Computed values

| Compound | Space group | System | Theory | Remark | Surface energy [J/m²] |
|---|---|---|---|---|---|
| AuGaS₂ (gold gallium sulfide) | Cc, monoclinic | (0 1 0) surface, 8.4 Å film | r2SCAN | - | 0.35 |
| PdNiIn₃ intermetallic | P3̄m1, trigonal | (112̄0) surface, 6.7 Å film | MACE-MPA-0 (machine-learned potential) | - | 0.76 |
| AuSnAs (gold tin arsenide) | C2, monoclinic | (1 0 0) surface, 16.7 Å film | PBEsol | - | 0.44 |
| Ta₈Pd intermetallic | I4/mmm, tetragonal | (1 0 0) surface, 14.4 Å film | LDA | doubtful: it includes the strain energy of another functional's geometry | 3.75 |
| Y₄PdNi intermetallic | C2/c, monoclinic | (0 0 1) surface, 5.1 Å film | HSE06 | doubtful: it includes the strain energy of another functional's geometry | 0.92 |
| FePt4 | I4/m | (100) surface, 12.2 Å film | HSE06 | doubtful: it includes the strain energy of another functional's geometry | 2.18 |
| RhCo intermetallic | P4/mmm, tetragonal | (1 0 1) surface, 10.5 Å film | WC | doubtful: it includes the strain energy of another functional's geometry | 2.25 |
| LaSc₂Ga₄ intermetallic | Immm, orthorhombic | (1 0 0) surface, 10.2 Å film | WC | doubtful: it includes the strain energy of another functional's geometry | 1.44 |
| Ta₄NbMo₅ intermetallic | P4/mmm, tetragonal | (1 1 0) surface, 9.0 Å film | SevenNet-0 (machine-learned potential) | - | 2.55 |
| Y5Bi4Se | I4/m | (110) surface, 20.6 Å film | vdW-DF2 | doubtful: it includes the strain energy of another functional's geometry | 0.68 |
| LuPtAl intermetallic | Pnma, orthorhombic | (0 0 1) surface, 11.5 Å film | HSE06 | doubtful: it includes the strain energy of another functional's geometry | 1.69 |
| Ca₂GaSi (calcium gallium silicide) | Amm2, orthorhombic | (0 1 0) surface, 6.6 Å film | PBEsol | - | 1.04 |
| BaPdSn intermetallic | P2₁3, cubic | (0 0 1) surface, 10.6 Å film | HSE06 | doubtful: it includes the strain energy of another functional's geometry | 0.76 |
| IrRh₈ intermetallic | I4/mmm, tetragonal | (0 0 1) surface, 7.6 Å film | HSE06 | doubtful: it includes the strain energy of another functional's geometry | 2.93 |
| Ca₃Pd₂Ag intermetallic | P4/mmm, tetragonal | (1 1 0) surface, 5.0 Å film | r2SCAN+SOC | - | 0.68 |
| MoNi₂Si₂ (molybdenum nickel silicide) | P4/mbm, tetragonal | (1 0 0) surface, 6.7 Å film | HISS | doubtful: it includes the strain energy of another functional's geometry | 2.73 |
| Ti₆Ta₂Mo intermetallic | P3̄, trigonal | (112̄0) surface, 3.9 Å film | r2SCAN | - | 2.14 |
| Mo₃Ru₂Ni intermetallic | P6̄m2, hexagonal | (112̄0) surface, 5.4 Å film | LDA | doubtful: it includes the strain energy of another functional's geometry | 3.15 |
| Ta8Ru | I4/mmm | (100) surface, 9.7 Å film | PET-OMAD-S (machine-learned potential) | - | 3.05 |
| MgYAl intermetallic | P6₃/mmc, hexagonal | (101̄0) surface, 8.7 Å film | r2SCAN+SOC | doubtful: it includes the strain energy of another functional's geometry | 1.48 |
| RbIn4I5 | I4/m | (110) surface, 7.7 Å film | PET-OMAD-S (machine-learned potential) | - | 0.11 |
| Al2Se3 | Imm2 | (110) surface, 18.1 Å film | HSE06 | - | 0.39 |
| Cd₃HgO₄ (cadmium mercury oxide) | Pmn2₁, orthorhombic | (1 1 0) surface, 9.6 Å film | GAM | doubtful: it includes the strain energy of another functional's geometry | 0.83 |
| CuP₂ (copper phosphide) | P2₁/c, monoclinic | (0 0 1) surface, 13.7 Å film | r2SCAN | - | 1.36 |
| YZnSn₂ intermetallic | P4/nmm, tetragonal | (1 0 0) surface, 4.3 Å film | HSE06 | doubtful: it includes the strain energy of another functional's geometry | 0.91 |
| ScMnGe (scandium manganese germanide) | P4/nmm, tetragonal | (0 0 1) surface, 6.7 Å film | LDA | doubtful: it includes the strain energy of another functional's geometry | 1.13 |
| MoFe₄ intermetallic | I4/mmm, tetragonal | (1 0 1) surface, 8.4 Å film | EAM (force field) | - | 1.90 |
| LiPF₆ | Fm3̄m, cubic | (0 0 1) surface, 14.6 Å film | r2SCAN+D4 | - | 0.18 |
| Sc₅SiTe₄ | I4/m, tetragonal | (1 0 0) surface, 4.5 Å film | r2SCAN | - | 0.81 |
| SnGe₂Te₆ | C2/c, monoclinic | (1 1 0) surface, 8.7 Å film | PBEsol | - | 0.22 |
| LaOH | F4̄3m, cubic | (1 1 0) surface, 11.9 Å film | vdW-DF-cx | doubtful: it includes the strain energy of another functional's geometry | 0.93 |
| La₃Co₂Ga₃ intermetallic | C2/m, monoclinic | (0 1 0) surface, 8.7 Å film | MACE-MPA-0 (machine-learned potential) | - | 1.23 |